First-principles data

1. hydroxylated (0001) slab of wurtzite ZnO (bridging OH: 5.6 nm⁻²), surface O atom (bonded to H and 2 Zn; accepting an H bond from O, donating an H bond to O; 0.2 Å above the adsorbate-free surface's top heavy atom) beside the adsorbed product of the step O-ZnEt* + O3 → O-Zn(CH2CH2-OOOH)* (earlier: ZnEt2 binds at O-H and loses Et as C2H6), coverage 0.92 per nm²: r2SCAN ΔSCF on r2SCAN+rVV10 geometries (remark: its lab check passed, but had no case like this; the slab has an unscreened polarization field; the product may have lower forms) O 1s XPS shift due to final-state effects, measured from the substrate's own peak 0.97 eV
2. baddeleyite (zirconium oxide), O-site vacancy (V$_{O}$), charge +1, spin 1/2, on the O site with 3 Zr at a mean 2.09 Å, about C1 symmetry, nucleus: Zr with 6 O at 2.04 to 2.26 Å, 3.47 Å from the atom with the most spin: HSE06 (remark: not checked against measurements) C$_{Q}$(⁹¹Zr) -44.2 MHz, nuclear quadrupole coupling asymmetry η 0.77